C2H6 adsorbed on Si(111), with one CH3 on each top Si atom, coverage 0.87 per nm², intact | r²SCAN+rVV10 | Q$_{Bader}$(adsorbate), net 0.00 e | vacuum-level change caused by the adsorbate -0.02 eV
Mo((CH3)3CN)2(N(CH3)2)2 adsorbed on Mo(110) precovered with 11.4 Si per nm², cell cross-section 1.75 nm^2 | rev-vdW-DF2 (remark: the surface itself rearranges) | adsorbate net charge from Bader charge analysis -2.04 e | adsorption-induced work function shift Δφ -1.29 eV | highest-frequency harmonic mode of the adsorbate 3083 cm^-1
CH3C(C)CHC(C)CH adsorbed on Ru(0001) | rev-vdW-DF2 | adsorbate net charge from Bader charge analysis -1.30 e | work-function difference between the surface with and without the adsorbate, one adsorbate per 1.02 nm² -0.66 eV | highest-frequency harmonic mode of the adsorbate 3024 cm^-1
NMe3 adsorbed on bare CoSi2(111), ending in a Si-Co-Si trilayer, associative (non-dissociative) adsorption at 0.91 nm⁻² | r²SCAN+rVV10 | Q$_{Bader}$(adsorbate), net -0.02 e | ΔWF on adsorption -1.36 eV
SiMe3Cl adsorbed on hydroxylated monoclinic HfO2(-111), with 2.3 terminal OH, 2.3 bridging OH and 2.3 H2O per nm², associative (non-dissociative) adsorption at 0.76 nm⁻² | r²SCAN+rVV10 | Q$_{Bader}$(adsorbate), net 0.03 e | vacuum-level change caused by the adsorbate -0.61 eV
CH$_{2}$C(CH$_{2}$)OH(ads) on Cu(111) | rev-vdW-DF2 | adsorbate net charge from Bader charge analysis -0.21 e | work-function difference between the surface with and without the adsorbate, one adsorbate per 0.9 nm² -0.62 eV | highest-frequency harmonic mode of the adsorbate 3541 cm^-1
NH adsorbed on N-terminated ε-TaN(10-11) | rev-vdW-DF2 | adsorbate net charge from Bader charge analysis -1.07 e | work-function difference between the surface with and without the adsorbate, one adsorbate per 1.12 nm² -0.18 eV | highest-frequency harmonic mode of the adsorbate 3360 cm^-1
GaEt3 adsorbed on bare RuAl(110), associative (non-dissociative) adsorption at 1.00 nm⁻² | r²SCAN+rVV10 (remark: partly dissociated, with a bond stretched by over 18%; at best metastable, as a reacted form is lower in r2SCAN+rVV10) | Q$_{Bader}$(adsorbate), net -0.37 e | ΔWF on adsorption -0.84 eV
CH adsorbed on Ru/Si-terminated CsCl-type RuSi(110) | rev-vdW-DF2 | adsorbate net charge from Bader charge analysis -1.06 e | work-function difference between the surface with and without the adsorbate, one adsorbate per 0.97 nm² -0.12 eV | highest-frequency harmonic mode of the adsorbate 3014 cm^-1
Mo(CO)6 adsorbed on α-cristobalite SiO2(101) with 4.9 Si-CH3 per nm², coverage 0.61 per nm², intact | r²SCAN+rVV10 | Q$_{Bader}$(adsorbate), net -0.02 e | vacuum-level change caused by the adsorbate 0.09 eV
BuNH2 adsorbed on W(110), with half a layer of O in threefold hollows (2×1), associative (non-dissociative) adsorption at 0.88 nm⁻² | r²SCAN+rVV10 | Q$_{Bader}$(adsorbate), net 0.12 e | ΔWF on adsorption -1.06 eV
SiH$_{3}$SiH$_{2}$ adsorbed on the Ni/Si-terminated (111) surface of NiSi at an acetylacetonate precoverage of 1.9 nm⁻², 1.54 nm² cell, acac: acetylacetonate | rev-vdW-DF2 | adsorbate net charge from Bader charge analysis -0.05 e | adsorption-induced work function shift Δφ 0.10 eV | highest-frequency harmonic mode of the adsorbate 2155 cm^-1